Simulation summary

Q: What does DFT-PBEsol give for D019 Ir$_{3}$Mo (r2SCAN structure)?
A: The ballistic-limit conductance per cross-sectional area, current crossing the (0001) plane is 0.774 ×10¹⁵ S/m², the ballistic-limit conductance per cross-sectional area, current crossing the (10$\bar{1}$0) plane is 0.763 ×10¹⁵ S/m², the ballistic-limit conductance per cross-sectional area, current crossing the (11$\bar{2}$0) plane is 0.759 ×10¹⁵ S/m² and the ballistic-limit conductance per cross-sectional area, current crossing the (10$\bar{1}$1) plane is 0.858 ×10¹⁵ S/m².

Q: What does DFT-r2SCAN give for Pd (space group Fm$\bar{3}$m) (in tension along [110], other stresses relaxed) (remark: a lower, probably false magnetic state was set aside)?
A: The E (small strain) is 118 GPa.

Task: estimate the RPBE//rev-vdW-DF2 result for the reaction Ru(acac)(CO)2* → Ru(acac)(CO)* + CO* on Ru(0001) (acac: acetylacetonate) (remark: this method puts whole depositions too far uphill).
Answer: reaction energy at infinite separation of the adsorbed species -0.89 eV

Task: estimate the TASK result for an O vacancy near the interface of amorphous SiO2 on amorphous InGaZnO4 (4.3 Å into the amorphous SiO2 from interface 2, at a site bonded to 2 Si) (remark: one site in one model; shallow levels aren't counted; includes a wider rearrangement of the stack).
Answer: stable charge state at the VBM of amorphous InGaZnO$_{4}$ 2 e and q(E$_{F}$ = E$_{CBM}$), a-InGaZnO$_{4}$ 0.00 e

Task: estimate the scalar-relativistic Hartree-Fock result for an isolated pair of neutral Nb and In atoms (lowest electronic state found, classical scattering by the repulsive part of the potential, by centre-of-mass energy) (remark: not checked against measurements).
Answer: cross section for momentum transfer at an energy of 100 eV 5.37 Å², cross section for momentum transfer at an energy of 300 eV 3.30 Å², cross section for momentum transfer at an energy of 1000 eV 1.85 Å² and cross section for momentum transfer at an energy of 3000 eV 0.997 Å²

Q: What does LAK on r²SCAN geometries give for an In atom (neighbours O at 2.02, 2.03, 2.05, 2.21 and 2.44 Å; nearest metal Ga at 3.14 Å; 4.86 Å from the defect) at an O vacancy (charge +1; the missing O was bonded to 2 In and 2 Ga; nearest metals Ga at 1.9 Å, In at 2.1 Å, Ga at 2.5 Å, In at 2.6 Å and Ga at 3.4 Å) in a-InGaZnO$_{4}$ at a low density of 5.53 g/cm³ (remark: a learned potential made the glass; this form is never the stable one in HSE06)?
A: The s-channel spin population in the atom's projector augmented-wave sphere is 0.004 electrons, the on-site p spin magnetisation within the PAW radius is 0.003 electrons and the n$_{d}$↑ − n$_{d}$↓ in the atom's PAW sphere is 0.000 electrons.

Q: What does r²SCAN ΔSCF on HSE06 geometries give for a Hf atom (bonded to 6 O at 2.07 to 2.32 Å; 1.9 Å from the defect's centre; 1.4 Å into the orthorhombic Hf0.5Zr0.5O2 from the interface) at an O vacancy (charge 0; 0.4 Å into the orthorhombic Hf0.5Zr0.5O2 from the interface) in a stack of Hf$_{0.5}$Zr$_{0.5}$O$_{2}$ (orthorhombic, (100) orientation) on SiO$_{2}$ (amorphous) (remark: atoms' shifts narrowly missed their lab check; one small model of the interface; the alloy is an ordered stand-in; the frozen core made Hf's shifts 21% too large in test molecules)?
A: The Hf 4f core-level shift relative to the same atom in the defect-free structure is -0.65 eV.

Task: estimate the transition-state theory on optB88-vdW//r²SCAN+rVV10 result for the reaction [C2H5O]* + HfCl4 → Cl* + [C2H5O]HfCl3 at a full inhibitor layer of ethanol (bound by EtOH + OH* → C2H5O* + H2O; 5.9 per nm²) on amorphous HfO2 with 6.7 OH per nm² (1.19 nm² cell, gas at 10 Pa) (remark: not checked against measurements; from a constrained structure, not a true saddle; in the adsorbed product the ligand only bridges to the surface; one patch of a glass that a learned potential made; the top may be a constrained point on the way into the layer; with estimated vibrations).
Answer: base-10 logarithm of the reverse rate coefficient in s⁻¹ at 250 °C 3.6

Q: What does PBEsol ΔSCF on r²SCAN geometries give for the point defect Ge$_{\mathrm{Hf}}$ in hafnon (HfO$_{4}$Si) (charge 0, atom: Si with 4 O at 1.60 to 1.64 Å, 3.3 Å from the defect) (remark: such values missed their lab check; the frozen core may make Si's shifts 10 to 20% too large)?
A: The Si 2p XPS chemical shift relative to the defect-free host is -0.48 eV.

Q: What does r²SCAN+rVV10 give for the etch step *ZnF2 + HF(g) → *ZnF2-F + H (on 1 O) (HF splitting its H-F bond) on fluorinated wz-ZnO(10$\bar{1}$0), 11.9 F nm⁻² (1.34 nm² cell) (remark: not checked against measurements; the surface is metastable, as it has a lower form)?
A: The pre-reaction adsorption energy, negative for a bound state is -0.62 eV and the reaction energy ΔE$_{r}$ from the isolated reactants to the product is -0.92 eV.

Q: What does r²SCAN+rVV10 give for benzotriazole adsorbed on Si(111), with one H on each top Si atom (coverage 0.87 per nm², intact) (remark: not checked against measurements)?
A: The adsorption energy E$_{ads}$ (negative = exothermic) is -0.41 eV.

Q: What does PBE0-D3(BJ)//ωB97X-D3(BJ) give for the gas-phase ion-pair formation e⁻ + RuCpMe(CO) → RuCp(CO)⁺ + CH3⁻ + e⁻ (remark: not checked against measurements)?
A: The thermochemical onset at 0 K is 9.02 eV.

Task: estimate the r²SCAN on r²SCAN+rVV10 geometries result for a Ti atom (bonded to 4 Cl, and to 3 O of the surface) of intact adsorbed TiCl4 on clean α-Al$_{2}$O$_{3}$(0001) surface (coverage 0.73 per nm²) (remark: partly dissociated, with a bond stretched by over 18%).
Answer: Bader effective charge of titanium in the ground state 2.15 e

Q: What does r²SCAN+rVV10 give for B3 (zinc blende) GaN substitutionally doped with 8.33 cation% Be and 8.33 anion% O (stress-free, one quasi-random Ga44Be4N44O4 cell)?
A: The effective coordination of O atoms is 3.7 and the mean bond distance of O to its bonded neighbours is 1.930 angstrom.

Task: estimate the HSE06 on r²SCAN geometries result for an O atom (bonded to 4 In; to 3 In without the defect; 2.62 Å from the defect) at interstitial H (charge -1; as H on metal; nearest metals Ga at 1.7 Å, In at 2.0 Å, In at 2.7 Å, Ga at 3.0 Å and In at 3.6 Å) in amorphous InGaO_x (In/Ga = 1/1) (remark: such values missed their lab check; a learned potential made the glass; usually not the lowest form at this charge).
Answer: ¹⁷O NMR quadrupolar coupling parameter C_Q -2.34 MHz

Q: What does DFT-r2SCAN give for an O atom (bonded to 3 Ga; 2.74 Å from the defect) at an O vacancy holding one H (charge +1; as H on metal; the missing O was bonded to 3 Ga; nearest metals Ga at 1.7 Å, Ga at 1.8 Å, Ga at 2.4 Å, Ga at 3.0 Å and Ga at 3.1 Å) in amorphous Ga2O3 (remark: such values missed their lab check; a learned potential made the glass; includes a lasting rearrangement of the glass)?
A: The ¹⁷O NMR quadrupolar coupling parameter C_Q is 5.87 MHz and the EFG asymmetry parameter η is 0.70.